Computed values

Crystal, Case, Method, Remark, Result
"NH2/NH-terminated amorphous Si3N4 (4.3 NH2/nm², 4.3 NH/nm²)", "reaction [C6H4N3]* + MoCl5 → Cl* + [C6H4N3]MoCl4 at a full inhibitor layer of benzotriazole (bound by benzotriazole + NH2* → C6H4N3* + NH3; 3.4 per nm²), 1.16 nm² periodic slab, gas held at 10 Pa", transition-state theory on optB88-vdW//r2SCAN+rVV10, not checked against measurements; its edge-sharing tetrahedra may be unusually reactive; one patch of a glass that a learned potential made; the slab has a lower form; with estimated vibrations, log10 k_des (k_des in s⁻¹) for the gaseous product at 400 °C 12.8
amorphous SiO2 film surface with an areal OH density of 4.1/nm², "reaction O-H* + CoCp2 → O-Co(C5H5)* + CpH (CoCp2 = bis(cyclopentadienyl)cobalt) at a full inhibitor layer of (dimethylamino)trimethylsilane (bound by SiMe3(NMe2) + H* → SiC3H9* + C2H7N; 2.8 per nm²), less one molecule per cell,, 1.45 nm² periodic slab, gas held at 10 Pa", transition-state theory on r2SCAN+rVV10, not checked against measurements; one patch of a glass that a learned potential made; the slab has a lower form; with estimated vibrations, log10 k_des (k_des in s⁻¹) for the gaseous product at 250 °C 9.9; log10 of the reactive sticking probability at 250 °C -13.2
amorphous Al2O3 film surface with an areal OH density of 7.2/nm², "reaction C3H9OSi* + H* → C3H10OSi at a full inhibitor layer of hexamethyldisilazane (bound by SiMe3(NHSiMe3) + H* → SiC3H9* + SiC3H11N; 2.7 per nm²), simulation cell cross-section 1.11 nm²", transition-state theory on r2SCAN+rVV10, this method missed its lab check on layers' densities and losses; one patch of a glass that a learned potential made; the slab has a lower form, log10 k_des (k_des in s⁻¹) for the gaseous product at 250 °C 9.1